DFT results

RbAu3Se2 [P-3m1, no. 164] by SG4 -> theoretical energy band gap 1.09 eV
Ag3AsSe4 [Pmn21, no. 31] by optB86b-vdW -> theoretical energy band gap 0.00 eV
(001) LaRh4Sn6 surface [I-42m, no. 121], slab thickness = 4.8 Å by HSEsol -> theoretical energy band gap 0.00 eV
TiAu2 [I4/mmm], (101) surface, 6.3 Å film by r²SCAN -> theoretical energy band gap 0.00 eV
(010) BaAgVTe3 surface [P21/m, no. 11], slab thickness = 8.5 Å by HISS -> theoretical energy band gap 0.46 eV
(001) YCoGe2 surface [Cmcm, no. 63], slab thickness = 4.1 Å by PBEsol -> theoretical energy band gap 0.00 eV
La4N2O, (11-20) slab, ≈9-Å-thick layer, indices in the ordered crystal's lattice basis by HSEsol -> theoretical energy band gap 0.00 eV
(110) CsCl-type iron monosilicide surface, slab thickness = 9.7 Å by HISS -> theoretical energy band gap 0.00 eV; vs experiment: bulk FeSi (B20 (ε), P213): band gap 0.05 eV
Y6GaAs2, (10-10) slab, approximately 14 Å thick, indexed in the ordered unit cell, with Sc on the outermost Y sites by HSE06 -> theoretical energy band gap 0.00 eV
Ag2Sn, (100) film, about 7 Å thick, with Zr for the outermost Sn by N12 -> theoretical energy band gap 0.00 eV
Mn2Pt10AsP [I4/mmm, no. 139] by r²SCAN -> theoretical energy band gap 0.00 eV
(100) Ni2CuAl surface [I4/mmm, no. 139], slab thickness = 3.7 Å by r²SCAN -> theoretical energy band gap 0.00 eV
OsOCl2 [Immm, no. 71] by HSE06+D3(BJ) (remark: doubtful) -> theoretical energy band gap 0.54 eV
Ca2Pd6Sb [C2/m] by rev-vdW-DF2 -> theoretical energy band gap 0.00 eV
TeAsI [P21/m, no. 11] by GW (G₀W₀@r²SCAN) -> theoretical energy band gap 1.40 eV
(11-20) Cs2PbF6 surface [P-3m1, no. 164], slab thickness = 12.8 Å by HSEsol -> theoretical energy band gap 5.56 eV